Simulation summary

α-cristobalite SiO2(101) with 4.9 single silanols per nm², Cl atom (bonded to B; accepting an H bond from O; one of 2 alike) of intact adsorbed BCl3, coverage 0.61 per nm² / PBEsol ΔSCF on r²SCAN+rVV10 geometries (remark: not checked against measurements) / Cl 2p3/2 core-level shift (CLS) from the line of Cl bound to B in gas-phase BCl3 -1.84 eV
the aqueous conversion of [Cu(C3H2O4)2(H2O)]³⁻ (T-shaped, singlet, ligand bound by 2 carboxyl O) to [Cu(C3H2O4)2]³⁻ (tetrahedral, singlet, ligand bound by 4 carboxyl O), balanced by liquid water; ligand, in any protonation state: malonate / r²SCAN-D4/SMD//B3LYP-D4 with no outer waters (remark: not checked against measurements) / change in standard Gibbs free energy at 25 °C -1.6 kJ/mol
otherwise H-terminated GaN(0001), reaction CH3* + H* → CH4(g) (recombinative desorption) at two neighbouring top atoms (Sc-CH3 and Ga-H), 0.75 ML H coverage, 1.05 nm² surface cell / rev-vdW-DF2//r²SCAN+rVV10 (remark: r2SCAN+rVV10 missed its lab check on barriers) / energy barrier 1.16 eV
In-Ga-O in the amorphous phase (In:Ga at. ratio 1:1), Ga atom (bonded to 5 O; 3.81 Å from the defect) at an O vacancy holding one H (charge +1; as H on metal; the missing O was bonded to 1 In and 2 Ga; nearest metals Ga at 1.8 Å, In at 2.0 Å, Ga at 2.7 Å, Ga at 3.0 Å and In at 3.2 Å) / r2SCAN meta-GGA (remark: such values missed their lab check; a learned potential made the glass) / gallium-71 quadrupolar coupling C_Q -15.4 MHz / EFG asymmetry parameter η 0.77
the gas-phase dissociative electron attachment e⁻ + FSO3H → HOSFO + O⁻, parent molecule: fluorosulfonic acid / r²SCAN-D4//ωB97X-D3(BJ) (remark: not checked against measurements) / thermochemical threshold E_th(0 K) 2.96 eV
isolated slab with 8 metal-atom layers built from bulk antipolar Pbca HfO2 in the (001) orientation, pristine surface, indexed using lattice parameters 10.0, 5.2 and 5.0 Å / LDA on r²SCAN+rVV10 geometries (remark: not checked against measurements) / E_surf (mean of both faces) 2.01 J/m2 / E_rel (reference: bulk monoclinic P21/c) 437.5 meV per cation / ΔE_bulk of the parent phase relative to the m-phase (P21/c) 28.9 meV per cation / absolute vacuum-level difference between the two surfaces 0.00 eV
gas-phase reaction Si(OtBu)4 → Si(OtBu)3 + OtBu / PBE0-D3(BJ) (remark: not checked against measurements) / DH_298 (bond dissociation enthalpy) 502.6 kJ/mol / reaction entropy ΔS_r (298 K, 1 bar) 227 J/(mol K)
hydroxyl-covered hexagonal La2O3(0001) bearing 10.0 OH groups per square nanometer, surface O atom (bonded to H and 2 La, and to Hf of the adsorbate; level with the adsorbate-free surface's top heavy atom) beside the adsorbed product of the step O-H* + O-Hf(NMe2)3* → (O)2Hf(NMe2)2* + HNMe2 (earlier: Hf(NMe2)4 binds at O-H and loses NMe2 as HNMe2), surface coverage 0.83 nm⁻² / r²SCAN ΔSCF on r²SCAN+rVV10 geometries (remark: its lab check passed, but had no case like this; one of several forms of this termination; the surface is metastable, as it has a lower form; the substrate's O line converged slowly; the product may have lower forms; a little less sure, as it converged slowly) / binding energy offset of the oxygen 1s photoemission peak from the substrate's own peak 2.79 eV / relaxation contribution to the O 1s chemical shift with respect to the substrate peak 1.34 eV
gaseous RhF(OH), name: fluoro(hydroxo)rhodium / ωB97M-V without VV10//ωB97X-D3(BJ) / electric dipole moment 2.34 D
gaseous NCCC / ωB97M-V//ωB97X-D3(BJ) (remark: not checked against measurements) / ionization energy (adiabatic) 11.57 eV
hydrogen interstitial defect in amorphous In-Ga-Zn oxide of metal composition In:Ga:Zn = 1:3:2, average over 4 sites with 2 Zn around the site / HSE06 hybrid DFT (remark: a learned potential made the glass; probably too shallow; leaves out levels buried in the valence band) / occupied KS level of H measured from the conduction-band minimum, q = -1 -2.30 eV
the Co vacancy on Si-terminated fluorite CoSi2(111), ideal cut, lowest-energy termination / r2SCAN meta-GGA (remark: not checked against measurements; the saddle point is unconfirmed; this ideal face wouldn't be stable in equilibrium) / magnitude of the imaginary frequency along the reaction coordinate at the barrier top 4.3 THz
the Al-terminated θ-CuAl2(110) / about 10 Å of melt-quenched TaN / Al-terminated θ-CuAl2(110) junction, mean of 3 small samples, listed from the bottom up, close-packed rows parallel / r²SCAN + Landauer transport (remark: this method missed its lab check on sharp joins of pure metals; a learned potential made the glass) / specific resistance 5.27 fΩ m²
reactant-side complex in the gas-phase protolytic ligand exchange NbF5 + CH3CH(CH3)OH → Nb(CH3CH(CH3)O)F4 + HF, 2S+1 = 1 / r²SCAN-D4//ωB97X-D3(BJ) (remark: not checked against measurements) / 298 K enthalpy referenced to the isolated reactants -98.7 kJ/mol
4H-SiC [P63mc, #186], Si-site vacancy paired with a Si-site vacancy, hh configuration (hexagonal Si site + hexagonal Si site), total magnetic moment 6 μB for q = -2 and 5 μB for q = -3, metastable configuration for q = -2 / r²SCAN + one-dimensional multiphonon theory with HSE06 coupling (remark: the same atoms are lower as another defect; the spin is unsure; the pair isn't bound at some charges; other routes probably dominate; such values missed their lab check badly, and real capture can be far faster) / σ_n (direct multiphonon, 300 K, q = -2) 1.6e-23 cm²
a-InGaZnO4 (low density, 5.24 g/cc), O atom (bonded to 1 In, 1 Ga and 2 Zn; 2.80 Å from the defect) at an O vacancy (charge 0; the missing O was bonded to 1 In, 2 Ga and 1 Zn; nearest metals Zn at 1.7 Å, Ga at 1.8 Å, Ga at 1.9 Å, In at 2.5 Å and Zn at 3.7 Å) / HSE06 on r²SCAN geometries (remark: such values missed their lab check; a learned potential made the glass; the sign means little, as η is near 1) / electric quadrupole coupling constant C_Q of the O-17 nucleus -4.33 MHz
generalized stacking fault at half of the 1/6[11-2] displacement on (111) in a random fcc Ir0.667Ru0.333 alloy, segregation not included / PBEsol on r²SCAN geometries (remark: not checked against measurements) / GSFE 752 mJ/m²
monocation [Ga(C4H4O4)(H2O)5]⁺ in water solution, octahedral, singlet, ligand bound by 1 carboxyl O; ligand, in any protonation state: succinate / B3LYP-D4/C-PCM with no outer waters / highest normal-mode frequency (harmonic) 3795 1/cm
boron-doped zinc blende GaN, 20.8 at.% on the cation sublattice, cell and ions relaxed to zero stress, single Ga38B10N48 SQS cell / HSE06 on r²SCAN+rVV10 geometries (remark: not checked against measurements) / total energy difference with respect to the wurtzite phase 34.5 meV per formula unit
freestanding GaN thin film with (10-10) orientation and 6 cation layers derived from the wurtzite structure (P63mc), under -2% biaxial strain, clean surfaces / r²SCAN+rVV10 (remark: not checked against measurements) / cation sublattice layer spacing L1–L2 (L1 at the surface, both faces averaged) 2.729 Å / cation sublattice layer spacing L2–L3 (L1 at the surface, both faces averaged) 2.782 Å / cation sublattice layer spacing L3–L4 (L1 at the surface, both faces averaged) 2.787 Å
baddeleyite (ZrO2), C in an interstitial position, ground-state configuration in each charge state / DD-r²SCAN (remark: not checked against measurements) / relaxation volume of the defect with charge +4, electron chemical potential at the VBM 17.1 Å^3 / charge-state +4 relaxation volume, Fermi level pinned to the conduction band edge 18.3 Å^3 / sensitivity of the defect formation energy to biaxial tensile strain in the (001) plane, charge state +4, electron chemical potential at the VBM 38 meV/% / strain derivative of the defect formation energy under uniaxial tension along [100], charge state +4, Fermi level at the VBM -69 meV/%
Al2O3/SiO2 on Si(001), Si atom (bonded to 4 O at 1.59 to 1.70 Å; 2.4 Å into the amorphous SiO2 from the Si/SiO2 interface at the channel's upper face) in a stack / PBEsol ΔSCF on HSE06 geometries (remark: atoms' shifts narrowly missed their lab check; one small model of the interface; the frozen core made Si's shifts 12% too large in test molecules; includes this model's interface dipole) / E_B − ⟨E_B⟩ for Si 2p (average taken inside the Si layer) 3.78 eV / Si 2p binding-energy shift in the initial-state approximation, referenced to the mean line inside the silicon 1.81 eV / core-hole screening contribution to the Si 2p shift with respect to the average line inside the elemental silicon 1.97 eV
Y-doped antipolar orthorhombic Pbca Hf0.5Zr0.5O2 with 6.25% Y on the cation sites and 1.56% charge-compensating O vacancies on the O sites, polar-phase (001) in-plane lattice, ε_∥ = -1%, this phase in its lowest-energy epitaxial orientation, single quasirandom Hf15Zr15Y2O63 supercell / r²SCAN+rVV10 / volume per cation 33.35 Å^3 / mean biaxial stress (tension positive) -3.1 GPa
gas-phase reaction ZrCl3(OtBu) → ZrCl3 + OtBu / a collision-limit estimate on ωB97M(2)//PBE0-D3(BJ) (remark: not checked against measurements) / log10 of an upper bound on the high-pressure rate constant in s⁻¹ at 200 °C -36.9 / log10 of an upper bound on the high-pressure rate constant in s⁻¹ at 300 °C -27.2 / log10 of an upper bound on the high-pressure rate constant in s⁻¹ at 400 °C -20.3